Calculated properties

According to PBEsol on HSE06 geometries, a Cd_Ga-Cd_Ga pair in GaN (charge +1, spin 3/2, about C1 symmetry, nucleus: N with 3 Ga at 1.94 to 1.96 Å and 1 Cd at 2.23 Å, 3.6 Å from the atom with the most spin) has a ¹⁴N isotropic hyperfine coupling constant of 1.56 MHz, a ¹⁴N dipolar HFCC A_dip (A∥ = A_iso + 2A_dip) of 2.07 MHz, a ¹⁴N nuclear quadrupole coupling constant of 0.32 MHz and a local spin population from Voronoi analysis of 0.186 electrons.
According to HSE06, a Ge_Al-Sc_Al pair in AlN (charge 0, spin 1/2, about C1 symmetry, nucleus: N with 3 Al at 1.88 to 1.92 Å and 1 Ge at 1.93 Å, 1.93 Å from the atom with the most spin) (remark: this charge is never the stable one) has a ¹⁴N isotropic hyperfine coupling constant of 51.8 MHz, a ¹⁴N dipolar HFCC A_dip (A∥ = A_iso + 2A_dip) of 4.61 MHz, a ¹⁴N nuclear quadrupole coupling constant of 1.71 MHz, an electric field gradient asymmetry parameter of 0.18, a local spin population from Voronoi analysis of 0.105 electrons and a local s-channel spin population (PAW-sphere projection) of 0.017 electrons.
At the r2SCAN on HSE06 geometries level, a Si_B-H_i pair in hexagonal BN (at the measured lattice, charge +1, spin 1/2, about Cs symmetry, nucleus: N with 2 B at 1.43 to 1.44 Å and 1 Si at 1.69 Å, 1.69 Å from the atom with the most spin, mean of 2 alike) (remark: this charge is never the stable one; in a test radical the isotropic part was over 25% off the all-electron value) shows a ¹⁴N isotropic hyperfine coupling constant of 16.1 MHz and a ¹⁴N dipolar HFCC A_dip (A∥ = A_iso + 2A_dip) of 3.12 MHz.